First-principles data

When HfCo₆Ge₆ (P6/mmm) is calculated with DFT (LDA), the average DOS within approximately ±0.4 eV of the Fermi level is 0.685 states/eV per atom.
We ran DFT-PBEsol on Ga3NSb2 (I-4m2) and found that its average DOS within approximately ±0.2 eV of the Fermi level is 0.326 states/eV per atom.